Calculated properties

[HISS] an O dangling bond (backed by one Si) with F in place of the O near the interface of SiO2 on Si(110), 5.8 Å into the amorphous SiO2 from interface 1 (remark: one site in one model; shallow levels aren't counted): stable charge across the gap of Si = 0.00 e
[TASK] near-interface O vacancy in Si₄O₅N₂/Si(001), a-Si₄O₅N₂ side of interface 1, d = 0.6 Å (remark: one site in one model; shallow levels aren't counted): stable charge across the gap of Si = 0.00 e